With r2SCAN meta-GGA, we obtain for HfNbGe (#139) an electrons per atom (filled shells, Ge 4p) of 3.0 and a band centre from the Fermi level (filled shells, Ge 4p) of -3.18 eV.